DFT results

r2SCAN+U run on NaTl2CeI6 (space group R3) finished: ΔE to next VB (same spin) = 0.32 eV, energy distance to the opposite-spin VBM = 0.32 eV
r²SCAN run on ZnS (space group P3m1) finished: calculated minimum vertical gap between the valence and conduction bands = 2.72 eV [experiment: ZnS (β, F-43m): band gap 3.66 eV]
r²SCAN run on Tl2PaF7 (space group C2/c, #15) finished: r2SCAN band gap before spin-orbit correction = 3.37 eV
r²SCAN run on ZnIn6Ga3 (space group P21/c, #14) finished: ρλ product along the least favorable axis = 17.1 ×10⁻¹⁶ Ω m²
r²SCAN run on CaNi4Ge6 (space group I-42m, #121) finished: absorptive part of the interband relative permittivity at 0.5 eV = 103, absorptive part of the interband relative permittivity at 0.75 eV = 48, absorptive part of the interband relative permittivity at 1 eV = 30, absorptive part of the interband relative permittivity at 1.25 eV = 21, absorptive part of the interband relative permittivity at 1.5 eV = 18, absorptive part of the interband relative permittivity at 2 eV = 24
r2SCAN+rVV10 run on Rb2TlSb (space group P21/m) finished: me* = 0.65 mₑ
r²SCAN run on MoAs2S (space group C2/m, #12) finished: distance between the nearest molybdenum and sulfur atoms = 2.35 Å, closest As–As contact distance = 2.44 Å
r2SCAN+U run on InGaCr2O6 (space group R3, #146) finished: me* = 1.80 mₑ
r²SCAN run on Y2MnCoSi2 (space group P-4m2) finished: mean local plus induced spin moment per Mn atom = 3.17 μ_B, mean local plus induced spin moment per Co atom = 0.65 μ_B
r²SCAN run on Fe2Ir4GaAl (space group P4/mmm, #123) finished: distance between the nearest iron and iridium atoms = 2.60 Å, distance between the nearest iridium and aluminum atoms = 2.60 Å, distance between the nearest iridium and gallium atoms = 2.61 Å
r²SCAN run on BaLa3Ru (space group Amm2), 99Ru Mössbauer spectrum finished: average isomer shift relative to Ru metal = 0.30 mm/s
r²SCAN run on YRuF6 (space group C2/m, #12) finished: Bader volume averaged over Y sites = 12.6 Å³, Bader volume averaged over Ru sites = 12.4 Å³, Bader volume averaged over F sites = 16.3 Å³
r2SCAN shifted to the HSE06 gap run on K2Ca2Ge2O7 (space group P-31m) finished: no(589 nm) = 1.74, refractive index nc at 589 nm = 1.70
r2SCAN+rVV10 run on Sr6AsP2I3 (space group C2/m) finished: distance between the nearest strontium and phosphorus atoms = 3.02 Å, distance between the nearest strontium and arsenic atoms = 3.06 Å, distance between the nearest strontium and iodine atoms = 3.49 Å
r2SCAN+U+rVV10 run on TlFeBr4 (space group Pnna, #52) finished: second-order elastic constant C44 = 3.4 GPa, second-order elastic constant C55 = 5.5 GPa, second-order elastic constant C66 = 9.8 GPa
r2SCAN+U run on CoCrO4·H2O (space group C2/c) finished: number of 1s electrons per hydrogen atom in filled states = 0.3, barycentre of the filled part of the H 1s band referenced to the valence band edge Ev = -7.94 eV
r²SCAN run on Ni2PtGa (space group P4/mmm, #123) finished: G-modulus = 91.3 GPa, E-modulus = 239 GPa, negative ratio of transverse to axial strain = 0.31, ρ = 12.7 g/cm^3, bulk modulus under hydrostatic loading = 212 GPa, AU = 0.60
HSE06 run on Ba2Ca2BiSbO (space group I4mm) finished: calculated minimum vertical gap between the valence and conduction bands = 0.89 eV, calculated Eg^SOC = 0.39 eV, calculated min. direct gap (incl. SOC) = 0.39 eV
r²SCAN run on SrNiGe2Si (space group I4mm, #107) finished: average net Bader charge per Sr atom = 1.36 e, average net Bader charge per Ni atom = -0.48 e, average net Bader charge per Ge atom = -0.28 e, average net Bader charge per Si atom = -0.33 e
r²SCAN run on Sr2Pd3Si5 (space group Ibam, #72) finished: free-carrier plasma energy without interband screening = 3.49 eV, minimum unscreened plasma energy over polarizations = 2.94 eV, lowest plasmon energy = 15.03 eV, −Re(ε)/Im(ε) at a wavelength of 633 nm = 0.36, αs (opaque sample) = 40 %, visible transmittance T_vis at a film thickness of 10 nm = 37 %
r2SCAN+rVV10 shifted to the HSE06 gap run on NaPuSnCl6 (space group P-31c, #163) finished: no(589 nm) = 1.86, refractive index nc at 589 nm = 1.83
r²SCAN run on YNiRu2Ga4 (space group R-3m, #166) finished: C_abs/V of a small sphere in water (400–700 nm) = 18 μm²/μm³, C_abs/V of a small sphere in water (700–1350 nm) = 5.2 μm²/μm³
r²SCAN run on Ba4Nd4Zn3PtO15 (space group P63mc, #186) (remark: 4f levels left out) finished: calculated minimum vertical gap between the valence and conduction bands = 3.01 eV, calculated Eg^SOC = 2.82 eV, calculated min. direct gap (incl. SOC) = 2.87 eV
r²SCAN run on Th4AmO10 (space group I4/mmm) finished: site-resolved magnetic moment (Am) = 4.90 μ_B